DFT results

compound  symmetry  system  method  remark  result
Au₄MgP₂  P4₂/mnm  -  HSE06  -  calculated band-gap energy 0.0 eV
Cs4Ca2Cl4IBr3  Amm2  -  HSE06  -  longest Cl bond length in the first coordination shell 2.734 Å
NbHfSrNaO₆  F-43m  +1% biaxial strain in the (001) plane  r2SCAN  -  ρ 5.963 g/cm³; average nearest-neighbor distance 2.166 Å; minimum distance from Sr to its nearest neighbors 2.859 Å; longest Sr bond length in the first coordination shell 2.879 Å; lattice strain Δd/d0 of the (001) planes -0.411 %
AuCl3  P21/c  +2% biaxial strain in the (001) plane  rev-vdW-DF2  -  elastic strain energy 0.509 meV per atom; direction-averaged in-plane stress σip (positive for tension) 0.244 GPa
PtHfO₄  I4₁md  -  PBEsol  -  atomic volume 12 A^3/atom
NiAg₂  P-3m1  on the lattice of Pt2Ni  PBEsol  -  reflectance R at λ = 589 nm 63.78 %; n(589 nm) 2.224; extinction coefficient k at 589 nm 3.764; n(193 nm) 1.247; extinction coefficient k at 193 nm 1.448
Hg₂PdCs₂Cl₈  C2/m  on the lattice of Rb2PdHg2Cl8  PBEsol  doubtful  reciprocal of the direction-averaged inverse hole effective mass 2.350 m_0
Bi₂Te₂ICl  P3m1  -  HSE06+D3  -  calculated band-gap energy 1.4 eV
ScLaMgO₄  Aem2  -  HSE06  -  calculated direct band gap 5.128 eV
Cu₂InSb  P2₁/m  -  PET-OMat-S (machine-learned potential)  without LO-TO splitting  highest optical phonon frequency at Γ 194 cm-1
ZnCd₅S₃Te₃  Cm  -  r2SCAN  -  atomic volume 29 A^3/atom
Si₂C₃  Imma  +0.8% biaxial strain in the (010) plane  r2SCAN+D3(BJ)  -  atomic volume 11 A^3/atom
Pb5Bi2OSe  P4/mmm  -  HSE06  -  calculated band-gap energy 0.0 eV
In₂ZnPt₂  P-3m1  at 8 GPa  r2SCAN  -  atomic volume 18 A^3/atom
IrHf₂Si₂  P4/mbm  +4.5% shear strain between [100] and [001]  MS-B86bl  -  mean density of states in a window of roughly ±0.2 eV centred on EF 0.403 states/eV per atom
Ni₂Mn  C2/m  +1.5% uniaxial strain along [010]  N12  -  magnetic moment 0.0 μ_B/atom
CaSr₂BaTe₄  P2/m  -  r2SCAN  -  reciprocal of the direction-averaged inverse hole effective mass 0.384 m_0; Voigt–Reuss–Hill shear modulus 21.55 GPa; VRH-averaged elastic modulus E 53.58 GPa; Poisson's ratio (Voigt–Reuss–Hill average) 0.243; longitudinal sound velocity vl (polycrystalline) 3.676 km s⁻¹
LuCsCl₂Br₂  R3m  at 1.5 GPa  HSE06@PBE  -  calculated band-gap energy 5.7 eV
OsCrNb₄B₄  P4/m  -  PBEsol  -  ΔHf -0.7 eV per atom
Ru₂ReSb  I4/mmm  -  r2SCAN  -  atomic volume 15 A^3/atom
TiCuLa₃S₇  P6₃  -  r2SCAN  -  Voigt–Reuss–Hill shear modulus 29.46 GPa; VRH-averaged elastic modulus E 76.59 GPa; C11 110.0 GPa; C12 38.77 GPa; C13 49.53 GPa
CuYO₃  R-3c  +1.6% biaxial strain in the (0001) plane  HSE06  -  mean density of states in a window of roughly ±0.2 eV centred on EF 0.174 states/eV per atom; elastic strain energy 5.976 meV per atom; direction-averaged in-plane stress σip (positive for tension) 5.524 GPa
CrFeH  Pmma  -  r2SCAN  -  longest Cr bond length in the first coordination shell 1.858 Å
SnCu₄Ag  F-43m  -  r2SCAN  -  lowest zone-center optical phonon frequency (negative if imaginary) 77.25 cm-1
Zr4Te3SeH4I4  R3m  -  r2SCAN+rVV10  -  reciprocal of the direction-averaged inverse hole effective mass 0.667 m_0
B27 titanium monosilicide  -  +6.75% shear strain between [001] and [010]  WC  -  mean density of states in a window of roughly ±0.2 eV centred on EF 0.324 states/eV per atom
PbLi₂GeS₃Se  Cmm2  Cm order with 44% unlike pairs  SCAN+rVV10  -  calculated band-gap energy 2.0 eV
Ga₄CuRh₅  P4/mmm  -  GAM  -  calculated band-gap energy 0.0 eV
C20H10Br8O4  P-1  -  rVV10  -  reciprocal of the direction-averaged inverse hole effective mass 2.124 m_0; Voigt–Reuss–Hill shear modulus 5.93 GPa; VRH-averaged elastic modulus E 15.60 GPa; Poisson's ratio (Voigt–Reuss–Hill average) 0.315
SnPb₄STe₄  I4mm  -  TM  doubtful: it includes the strain energy of another functional's geometry  ΔHf -0.4 eV per atom
GaCuInF₆  P312  -  PET-MAD-S 1.6 (machine-learned potential)  -  bulk modulus 55 GPa
Co₆Hf₄Mg₃Li  Pm  -  vdW-DF2  doubtful: the average over energy may be far from the value at the Fermi level itself, and can even change the other way  mean density of states in a window of roughly ±0.4 eV centred on EF 0.839 states/eV per atom